Calculated properties

Task: estimate the r2SCAN result for the 237Np Mössbauer spectrum of LiInNpBr6 [P-31c].
Answer: chemical isomer shift of neptunium with respect to NpAl2 -1 mm/s

Q: What does r2SCAN give for Nb6VRu5 [Cmmm]?
A: The plasma frequency is 3.42 eV, the Fermi velocity vF (rms) is 2.89 ×10⁵ m/s, the product of resistivity and mean free path is 13.9 ×10⁻¹⁶ Ω m², the min. plasma freq. is 2.76 eV, the largest principal plasma frequency is 3.91 eV and the ρ0λ along the best axis is 10.9 ×10⁻¹⁶ Ω m².

Q: What does r2SCAN+rVV10 give for Zn5Te4S [Imm2]?
A: The average electron effective mass is 0.16 m0.

Q: What does r2SCAN give for VRu2Ir [Amm2]?
A: The V 3d electron count per atom (filled states) is 3.8, the band center ε_3d − EF of occupied V states is -2.09 eV, the Ru 4d electron count per atom (filled states) is 7.2, the band center ε_4d − EF of occupied Ru states is -2.90 eV, the Ir 5d electron count per atom (filled states) is 7.8 and the band center ε_5d − EF of occupied Ir states is -3.67 eV.

Task: estimate the r2SCAN+U result for K2MnV4O12 [P21/c].
Answer: absolute value of the nuclear quadrupole coupling constant of manganese 5.53 MHz and highest Mn NQR frequency 1.48 MHz

Task: estimate the r2SCAN result for IrPd4Zn5 [P4/mmm].
Answer: average Ir Bader charge -0.73 e, average Pd Bader charge -0.46 e and average Zn Bader charge 0.51 e

Q: What does r2SCAN+rVV10 give for K2AsBr5 [I4mm]?
A: The K 3p electron count per atom (filled states) is 6.0, the occupied K 3p band centre relative to the VBM is -12.64 eV, the As 4s electron count per atom (filled states) is 1.9, the occupied As 4s band centre relative to the VBM is -9.59 eV, the As 4p electron count per atom (filled states) is 2.5 and the Br 4p electron count per atom (filled states) is 5.4.

Q: What does r2SCAN+rVV10 give for KMnPSe5 [C2/m]?
A: The principal EFG component Vzz at the K site is -1.37 ×10²¹ V/m², the EFG asymmetry parameter η at the K site is 0.20, the absolute value of the nuclear quadrupole coupling constant of potassium is 1.99 MHz, the highest K NQR frequency is 1.00 MHz, the principal EFG component Vzz at the Mn site is -1.62 ×10²¹ V/m² and the EFG asymmetry parameter η at the Mn site is 0.63.

Task: estimate the r2SCAN result for Ir-193 Moessbauer spectrometry of Ca2Ir2Ge2C [C2/m].
Answer: chemical isomer shift of Ir relative to iridium metal 0.64 mm/s

Task: estimate the r2SCAN shifted to the HSE06 gap result for Mg4NF5 [C2/m].
Answer: n∞ 1.52, high-frequency dielectric constant 2.33, real refractive index (589 nm) 1.54, zero-frequency electronic birefringence Δn(0) 0.023, birefringence (λ = 589 nm) 0.026 and Abbe number 48

Task: estimate the r2SCAN+rVV10 shifted to the HSE06 gap result for Rb2K5O2Br3 [I4/mmm].
Answer: calculated onset energy in excess of the band gap Eg 0.19 eV, direct absorption edge (α = 10 μm⁻¹) 5.58 eV, direct absorption coefficient at 589 nm 0.00 per μm and limiting efficiency of a 0.5-micrometre-thick solar cell based on the direct absorption spectrum 14.5 %

Task: estimate the r2SCAN result for Rh2IrTe6 [C2/m].
Answer: average Rh Bader charge -0.20 e, average Ir Bader charge -0.39 e and average Te Bader charge 0.13 e

Q: What does r2SCAN give for La3SnC [P-1]?
A: The shortest C–C distance is 1.40 Å, the minimum La–C interatomic distance is 2.33 Å and the minimum La–Sn interatomic distance is 3.43 Å.

Task: estimate the r2SCAN result for Mn2Co2Ir2GaSi [P-4m2].
Answer: G-modulus 94.6 GPa, Young's modulus 248 GPa, Poisson's ratio ν 0.31, D_calc 11.7 g/cm^3, bulk modulus 222 GPa and universal anisotropy factor AU 0.94

Q: What does r2SCAN give for LiRhS4 [P21/c]?
A: The volume per atom is 16.1 Å³/atom.

Task: estimate the r2SCAN+rVV10 result for C4H10Cl2GaN [P21/c].
Answer: distance to the convex hull 52 meV/atom, crystal binding energy relative to isolated atoms 4.01 eV/atom and D_calc 1.82 g/cm^3

Task: estimate the r2SCAN result for LaMgCu [P-62m].
Answer: elastic constant C11 66.7 GPa, elastic constant C12 35.8 GPa, elastic constant C13 46.4 GPa, elastic constant C33 61.1 GPa and elastic constant C44 25.2 GPa

Task: estimate the r2SCAN result for BaSrMgNbO6 [F-43m].
Answer: Ba 5d partial density of states at the Fermi level per eV per Ba atom 0.028, Sr 4d partial density of states at the Fermi level per eV per Sr atom 0.042, Nb 4d partial density of states at the Fermi level per eV per Nb atom 0.013 and O 2p partial density of states at the Fermi level per eV per O atom 0.62

Q: What does r2SCAN give for Y2ScIr2 [C2/m]?
A: The DOS at EF with SOC is 0.52 per eV per atom and the cohesive energy including spin-orbit coupling is 5.83 eV/atom.

Q: What does r2SCAN shifted to the HSE06 gap give for Ca2AgF6 [P-1]?
A: The n∞ is 1.59, the high-frequency dielectric constant is 2.52, the real refractive index (589 nm) is 1.62, the zero-frequency electronic birefringence Δn(0) is 0.172, the birefringence (λ = 589 nm) is 0.210 and the Abbe number is 19.

Task: estimate the r2SCAN result for Sc4Mg3Cu [P4/mmm].
Answer: enthalpy of formation -0.08 eV/atom

Q: What does HSE06 give for Cu2PO4 [P-1]?
A: The average electron effective mass is 5.70 m0.

Q: What does r2SCAN give for La4Rh3Ga16 [P4/mmm]?
A: The average La Bader charge is 1.32 e, the average Rh Bader charge is -0.98 e and the average Ga Bader charge is -0.14 e.

Q: What does r2SCAN give for AgGa2 [P4/mmm]?
A: The Ag 4d electron count per atom (filled states) is 9.7, the band center ε_4d − EF of occupied Ag states is -5.67 eV, the Ga 4s electron count per atom (filled states) is 1.2, the band center ε_4s − EF of occupied Ga states is -6.40 eV, the Ga 4p electron count per atom (filled states) is 2.1 and the band center ε_4p − EF of occupied Ga states is -3.74 eV.

Task: estimate the r2SCAN+rVV10 result for TlMg2In2Cl7 [C2/m].
Answer: distance to the convex hull 29 meV/atom, crystal binding energy relative to isolated atoms 3.34 eV/atom, D_calc 3.90 g/cm^3 and spin-orbit-corrected formation energy per atom -1.618 eV/atom

Task: estimate the r2SCAN+rVV10 shifted to the HSE06 gap result for NaLi2PuBr6 [R3].
Answer: direct absorption edge (α = 1 μm⁻¹) 5.24 eV, calculated onset energy in excess of the band gap Eg 1.79 eV, direct absorption edge (α = 10 μm⁻¹) 5.95 eV, direct absorption coefficient at 589 nm 0.00 per μm and limiting efficiency of a 0.5-micrometre-thick solar cell based on the direct absorption spectrum 0.3 %

Task: estimate the r2SCAN result for Cs2La2Ti3O10 [Fmm2].
Answer: volume per atom 14.6 Å³/atom

Q: What does r2SCAN give for Sr2PtZnN [P21/m]?
A: The Sr 4d partial density of states at the Fermi level per eV per Sr atom is 0.31, the Pt 5d partial density of states at the Fermi level per eV per Pt atom is 0.12, the Zn 3d partial density of states at the Fermi level per eV per Zn atom is 0.024 and the N 2p partial density of states at the Fermi level per eV per N atom is 0.30.

Q: What does r2SCAN+rVV10 give for Ba9La2S12 [C2/m]?
A: The enthalpy of formation is -2.42 eV/atom.

Task: estimate the r2SCAN result for NbRhIrZn [I-4m2].
Answer: minimum Nb–Ir interatomic distance 2.70 Å, minimum Nb–Rh interatomic distance 2.70 Å and minimum Rh–Zn interatomic distance 2.70 Å

Q: What does r2SCAN give for the 193Ir Mössbauer spectrum of IrPd2Sb6 [P-31m]?
A: The chemical isomer shift of Ir relative to iridium metal is -0.66 mm/s.

Q: What does r2SCAN shifted to the HSE06 gap give for GdClF2 [Cmcm]?
A: The direct absorption edge (α = 1 μm⁻¹) is 6.62 eV, the calculated onset energy in excess of the band gap Eg is 0.20 eV, the direct absorption edge (α = 10 μm⁻¹) is 7.41 eV, the direct absorption coefficient at 589 nm is 0.00 per μm and the limiting efficiency of a 0.5-micrometre-thick solar cell based on the direct absorption spectrum is 0.0 %.